* TaNbC2 (space group #187), (11-20) surface plane, 5.6 Å thick layer: PBEsol (remark: doubtful: it includes the strain energy of another functional's geometry) γ_surf 2.30 J/m²